Computed values

We ran optB88-vdW on the yttrium scandium indium nitride YSc2InN4 (No. 166) and found that its hole effective mass m_h* harmonically averaged over directions is 0.416 m_0.
We ran DFT-PBEsol on a two-dimensional structure of Hf2ZrS2Se4 (in-plane uniaxial ε = +2.25%, ⊥ shortest lattice translation, other dimensions kept constant) and found that its hole effective mass m_h* harmonically averaged over directions is 0.189 m_0, its E(ε) − E(0) is 4.315 meV/atom and its 2D uniaxial stress σ (positive in tension) is 1.543 N/m.
When the gallium aluminum nitride GaAlN2 (No. 156) ((0001) in-plane biaxial strain of +2.4%) is calculated with DFT (LDA), the hole effective mass m_h* harmonically averaged over directions is 0.589 m_0, the E(ε) − E(0) is 16.66 meV/atom and the mean biaxial stress (tension positive) is 9.986 GPa.
When Ge3SiO8 (C2) (-0.8% biaxial strain in the (010) plane) is calculated with DFT-r2SCAN, the hole effective mass m_h* harmonically averaged over directions is 2.890 m_0.
We ran rev-vdW-DF2 on SnGe3I8 (P-6m2) and found that its hole effective mass m_h* harmonically averaged over directions is 1.126 m_0.
When the thallium silver selenide TlAg3Se2 (No. 12) ((001) in-plane biaxial strain of -0.8%) is calculated with LAK (remark: doubtful), the hole effective mass m_h* harmonically averaged over directions is 0.427 m_0.
When the silver copper iodide Ag3CuI4 (No. 166) is calculated with DFT-PBE (remark: doubtful: the gap is so narrow that the bands may be inverted), the hole effective mass m_h* harmonically averaged over directions is 0.653 m_0.
When In2GeSiO7 (No. 8) (biaxially strained by +3% in the (001) plane, cell otherwise fixed) is calculated with DFT-r2SCAN (remark: doubtful), the hole effective mass m_h* harmonically averaged over directions is 1.771 m_0.
When SnSiO4 (No. 150) (in the GeSiO4 lattice) is calculated with DFT-r2SCAN, the hole effective mass m_h* harmonically averaged over directions is 1.118 m_0.
When Ga5AlAs6 (P3m1) (+1.6% uniaxial strain along [1-100]) is calculated with GLLB-SC, the hole effective mass m_h* harmonically averaged over directions is 0.081 m_0.
When the lead zirconium hafnium oxide Pb2ZrHfO6 (No. 225) is calculated with mBJ, the hole effective mass m_h* harmonically averaged over directions is 0.600 m_0.
When K2ZnSiSe4 (No. 82) is calculated with PBE+D3(BJ)+U, the hole effective mass m_h* harmonically averaged over directions is 0.766 m_0.
When the lead strontium hafnium oxide PbSrHf2O6 (No. 38) is calculated with DFT (LDA) (remark: doubtful), the hole effective mass m_h* harmonically averaged over directions is 1.413 m_0.
When the strontium calcium hafnium oxide SrCaHf2O6 (No. 121) (in the SrCaTi2O6 lattice) is calculated with DFT-PBE (remark: doubtful), the hole effective mass m_h* harmonically averaged over directions is 0.839 m_0.
We ran DFT-r2SCAN on the rubidium copper titanium nitride RbCuTiN2 (No. 115) (under uniaxial strain of +1.5% in the [100] direction) and found that its hole effective mass m_h* harmonically averaged over directions is 1.345 m_0, its E(ε) − E(0) is 1.650 meV/atom and its axial stress under uniaxial loading (tensile positive) is 2.209 GPa.
When the hafnium zirconium oxide HfZr2O6 (No. 139) is calculated with DFT-PBE (remark: doubtful), the hole effective mass m_h* harmonically averaged over directions is 0.714 m_0.